Computed values

Compound  Case  Theory  Remark  Log10 of the rate constant of the reaction from the adsorbed state in s⁻¹ (250 °C)
bare W(110) slab  reaction HfCp(OMe)3 → C8H13HfO3* + H* (by C-H scission; HfCp(OMe)3 = (cyclopentadienyl)trimethoxohafnium) at a full inhibitor layer of acetic acid (bound by AcOH → C2H3O2* + ½ H2; 7.4 per nm²), less one molecule per cell,, 1.48 nm² cell, gas at 10 Pa  transition-state theory on r2SCAN+rVV10  not checked against measurements; with estimated vibrations  -7.1